First-principles data

With r2SCAN+U, we obtain for Sm₂Mo₂O₇ in I4₁/a, tetragonal a crystal density of 7.08 g/cm3 and a formation energy ΔEcp relative to the most competing phases of -23 meV/atom.
Calculations on LaAcN₃ in I2₁3, cubic with DFT (r2SCAN) yield a crystal density of 8.51 g/cm3, a formation energy ΔEcp relative to the most competing phases of 159 meV/atom and a cohesive energy of 5.38 eV atom⁻¹.